Computed values

hybrid DFT (HSE06) run on MgO (space group Fm-3m), Ti on Mg's site next to a vacancy of Mg, charge -1, spin 1/2, about Cs symmetry, nucleus: Mg with 6 O at 2.09 to 2.12 Å, 3.04 Å from the atom with the most spin, mean of 2 alike (remark: the isotropic part lacks core polarization) finished: isotropic ²⁵Mg hyperfine coupling a = -0.35 MHz, axial ²⁵Mg hyperfine coupling b (A∥ = a + 2b) = -0.16 MHz
DD-PBE0 on HSE06 geometries run on baddeleyite-type HfO2, Mg–Y defect pair (Mg_{Hf}–Y_{Hf}), charge 0, spin 1/2, about C1 symmetry, nucleus: Mg with 6 O at 1.98 to 2.30 Å, part of the defect, 2.3 Å from the atom with the most spin (remark: the isotropic part lacks core polarization) finished: isotropic ²⁵Mg hyperfine coupling a = 0.71 MHz, axial ²⁵Mg hyperfine coupling b (A∥ = a + 2b) = -0.25 MHz
hybrid DFT (HSE06) run on diamond (C), Mg-vacancy complex (Mg_{C}–V_{C}), charge +1, spin 3/2, about C2h symmetry, nucleus: Mg with 6 C at 2.09 to 2.10 Å, part of the defect, 2.1 Å from the atom with the most spin (remark: a state with opposed spins is lower; the ground state is unsure; the isotropic part lacks core polarization) finished: isotropic ²⁵Mg hyperfine coupling a = 9.90 MHz, axial ²⁵Mg hyperfine coupling b (A∥ = a + 2b) = 1.83 MHz
PBEsol on HSE06 geometries run on 4H-SiC (space group No. 186), Mg–O defect pair (Mg_{Si}–O_{C}), 4H polytype, charge -1, spin 1/2, on the hexagonal site of C and the quasi-cubic site of Si, about Cs symmetry, nucleus: Mg with 1 O at 2.05 Å and 3 C at 2.07 to 2.10 Å, part of the defect, 3.42 Å from the atom with the most spin (remark: the isotropic part lacks core polarization) finished: isotropic ²⁵Mg hyperfine coupling a = -1.00 MHz, axial ²⁵Mg hyperfine coupling b (A∥ = a + 2b) = -0.10 MHz